First-principles data

Rb5AgSOTe (P4mm) was studied in HSE06 hybrid DFT, where its calculated VBM–CBM gap equals 2.58 eV.
Within GLLB-SC, zircon-type hafnium orthosilicate (pressurized to 10 GPa) is found to have a calculated VBM–CBM gap of 9.06 eV. Experimentally, HfSiO4 (amorphous) at ambient pressure has a band gap of 6.0 eV.
Within OFR2, MoCu2Al (P2/m) is found to have a calculated VBM–CBM gap of 0.00 eV.
MgAl2O4 spinel (Fd-3m) (+1.6% uniaxial strain along [110]) was studied in HSE12s, where its calculated VBM–CBM gap equals 7.45 eV.
Within BEEF-vdW, Cu2InO4 (I41/a) is found to have a calculated VBM–CBM gap of 0.00 eV.
ScNi5 (F-43m) (+1.6% biaxial strain in the (111) plane, other dimensions held) was studied in DFT-LDA, where its calculated VBM–CBM gap equals 0.00 eV.
Within rSCAN, In7N3Sb4 (R3, No. 146) (pressurized to 2 GPa) is found to have a calculated VBM–CBM gap of 0.00 eV.
Within HSE06 hybrid DFT, SrRuIrGa2 (I-4m2, No. 119) is found to have a calculated VBM–CBM gap of 0.00 eV.